First-principles data

monoclinic Ca3Ir2B (C2/c), neutral B vacancy, 24-atom supercell, elemental reference states by PET-OMAD-S (machine-learned potential) => defect formation energy 1.32 eV